Simulation summary

With r2SCAN meta-GGA, we obtain for the C11b MoSi2(110) / C54 TiSi2(001) junction (listed from the bottom up, strained by up to 2.8%, close-packed rows parallel, with a the shortest axis and c the longest) (remark: this method missed its lab check; an idealized interface) a work of adhesion (between the lower MoSi2 and the upper TiSi2) of 4.14 J/m². With r2SCAN+rVV10, we obtain for the bcc W(110) / one sheet of h-BN / bcc W(110) junction (layers listed bottom up, coincidence at 7:9:7 surface cells, strain ≤ 1.6%, successive twists 6° then 6° between close-packed directions, zigzag direction for the 2D sheet) (remark: the same calculation in r2SCAN missed its lab check; an idealized interface; a layer is distorted or partly rebuilt) a work of adhesion (between the h-BN and the upper W) of 1.47 J/m². With r2SCAN meta-GGA, we obtain for the hcp Ru(0001) / C49 HfSi2(001) junction (bottom layer named first, 17:4 surface-cell coincidence, residual strain ≤ 1.8%, close-packed rows at 11° to those of the preceding crystal) (remark: this method missed its lab check; an idealized interface) a work of adhesion (between the lower Ru and the upper HfSi2) of 3.66 J/m². With r2SCAN meta-GGA, we obtain for the Ti-terminated C49 TiSi2(010) / 7 atomic planes of N-terminated rock-salt TiN(111) / Ti-terminated C49 TiSi2(010) junction (listed from the bottom up, matched at 3:5:3 surface cells, strained by up to 2.2%, close-packed rows parallel) (remark: this method missed its lab check; an idealized interface; a lower structure may exist) a work of adhesion (between the TiN and the upper TiSi2) of 3.46 J/m². With GGA-PBEsol, we obtain for the interface between bcc Mo(110) and B20-type PtAl(001) (bottom layer named first, 20:6 surface-cell coincidence, residual strain ≤ 1%, close-packed rows at 6° to those of the preceding crystal) (remark: the same calculation in r2SCAN missed its lab check; an idealized interface) a work of adhesion (between the lower Mo and the upper PtAl) of 3.23 J/m². With r2SCAN+rVV10, we obtain for the coincidence interface of Cu(111) with Ta-terminated rock-salt TaN(111) (13:9 coincidence cell, rotation angle 13.9°, TaN strained by -2.3% and -2.3%) (remark: the same calculation in r2SCAN missed its lab check; an idealized interface; the partner has distorted) a work of adhesion of 4.71 J/m². With GGA-PBEsol, we obtain for the fcc Cu (bottom) / fcc Rh (top) interface on (110) planes (bottom layer named first, 9:8 surface-cell coincidence, residual strain ≤ 0.1%, close-packed rows at 19° to those of the preceding crystal) (remark: the same calculation in r2SCAN missed its lab check; an idealized interface) a work of adhesion (between the lower Cu and the upper Rh) of 3.45 J/m². With r2SCAN meta-GGA, we obtain for the bcc Mo(110) / Nb-terminated A15 Nb3Al(001) junction (bottom-to-top order, commensurate at 12:3 surface unit cells, ≤2.6% strain, close-packed directions aligned) (remark: this method missed its lab check; an idealized interface) a work of adhesion (between the lower Mo and the upper Nb3Al) of 4.86 J/m².